DFT results

PBE0-D3(BJ)//ωB97X-D3(BJ) run on electron-impact production of Cl⁺ from gaseous LuCl with neutral Lu and 2 free electrons in the final state (remark: not checked against measurements; includes a large, rough spin-orbit shift; an atom's spin-orbit lowering may be too small) finished: 0 K thermochemical limit for the reaction = 18.50 eV
PBE0-D3(BJ) run on gas-phase reaction Al(CH3)ClF → AlF + CH3Cl (remark: the same calculation in ωB97M-V missed its lab check on main-group barriers; a bond opens before this saddle, over an unknown barrier) finished: ΔH‡_298 (single step) = 418.8 kJ/mol, activation entropy at 298 K and 1 bar (one step) = 8 J/(mol K)
transition-state theory on rev-vdW-DF2//r2SCAN+rVV10 run on pristine monoclinic HfO2(001), etch step SF6(g) → 2 F (each on 2 Hf) + SF4 (on 1 O) (SF6 breaking its S-F bond), 1.06 nm² cell (remark: not checked against measurements; the surface is metastable, as it has a lower form) finished: lg(r/s⁻¹) per free surface site at 25 °C, starting from the gas at a pressure of 1 Torr = -6.9, lg(r/s⁻¹) per free surface site at 250 °C, starting from the gas at a pressure of 1 Torr = -2.4, lg(r/s⁻¹) per free surface site at 600 °C, starting from the gas at a pressure of 1 Torr = 0.2, base-10 logarithm of the forward rate constant in s⁻¹ at 25 °C, with the adsorbed state as the initial state = 0.5, base-10 logarithm of the forward rate constant in s⁻¹ at 250 °C, with the adsorbed state as the initial state = 6.2
optB88-vdW//rev-vdW-DF2 run on CCHCHC on Ni(111) (remark: the same calculation in rev-vdW-DF2 missed its lab check) finished: E_form using CH4 gas and H2 gas as references = 4.88 eV
HSE06 ΔSCF on r2SCAN geometries run on amorphous 5:1:6 indium-gallium-zinc oxide, In atom (with a share of the trapped electrons; neighbours O at 2.15, 2.18 and 2.18 Å; nearest metal In at 3.07 Å; 2.86 Å from the defect) at interstitial H (charge -1; as a hydroxyl; nearest metals Zn at 2.4 Å, Zn at 2.5 Å, In at 2.5 Å, Zn at 2.5 Å and In at 2.9 Å) (remark: not checked against measurements; a learned potential made the glass; metals trap two of the electrons, and in HSE06 such forms are almost never as stable as charge +1; includes a lasting rearrangement of the glass; without the cell's charged background, about 0.2 eV higher per unit of positive charge) finished: ΔBE(In 3d) relative to the In mean in the defect-free film = -0.47 eV
DD-PBE0 on HSE06 geometries run on silicon-I, Sn–vacancy pair (Sn_Si–V_Si), charge +1, spin 1/2, about C2h symmetry (remark: sensitive to the k-mesh) finished: net spin magnetization summed over all Si sites = 1.00 electrons, net spin magnetization summed over all Sn sites = 0.00 electrons
DD-PBE0 + transition-state theory with r2SCAN prefactors run on H_i in a-In-Ga-Zn-O (In:Ga:Zn = 5:1:3), 168-atom sample no. 1 (remark: a learned potential made the glass; the activation energy is too high, to judge by measurements) finished: log10 of the defect diffusion coefficient in cm²/s for charge state +1 at 100 °C = -17.1, log10 of the defect diffusion coefficient in cm²/s for charge state +1 at 200 °C = -13.8, log10 of the defect diffusion coefficient in cm²/s for charge state +1 at 300 °C = -11.6, log10 of the defect diffusion coefficient in cm²/s for charge state +1 at 400 °C = -10.1
a collision-limit estimate on ωB97M-V//PBE0-D3(BJ) run on gas-phase reaction GaMe2(Me-amd) → GaMe2 + Me-amd, Me-amd: N,N'-dimethylacetamidinato (remark: not checked against measurements; unsure, as CCSD(T) disagrees) finished: upper bound on log10(k∞/s⁻¹) at 200 °C = -24.7, upper bound on log10(k∞/s⁻¹) at 300 °C = -17.0, upper bound on log10(k∞/s⁻¹) at 400 °C = -11.5
ωB97M(2)//PBE0-D3(BJ) run on the gas-phase reaction TiF2 → TiF + F finished: DH_298 (bond dissociation enthalpy) = 622.1 kJ/mol
r2SCAN run on amorphous 2:1:2 indium-gallium-zinc oxide, O atom (bonded to 3 In; 2.96 Å from the defect) at an O vacancy holding two H (charge +2; as one H on metal and a hydroxyl; the missing O was bonded to 3 In and 1 Ga; nearest metals Ga at 1.8 Å, In at 2.3 Å, In at 2.5 Å, In at 2.5 Å and Ga at 3.6 Å) (remark: such values missed their lab check; a learned potential made the glass) finished: ¹⁷O quadrupolar coupling constant C_Q = 5.50 MHz, asymmetry parameter η of the electric field gradient tensor = 0.83
RPBE//r2SCAN+rVV10 run on β-Si3N4(0001) with 6.0 NH2 and 6.0 NH per nm², etch step (*N)2(*NH)Si(OH) + HF(g) → (*N)2(*NH)SiF + H2O(g) (HF replacing OH), 1.50 nm² cell (remark: not checked against measurements) finished: adsorption energy of the pre-reaction complex (negative if exothermic) = -0.44 eV, overall reaction energy (isolated reactants to isolated products) = -0.38 eV, ΔE_rxn from isolated reactants to adsorbed products (before desorption) = -0.46 eV, desorption energy E_des of the volatile product = 0.07 eV
rev-vdW-DF2 run on PFO* → PF* + O* on Ru(0001) (remark: not checked against measurements) finished: energy change of the surface reaction, each species adsorbed on its own = -0.67 eV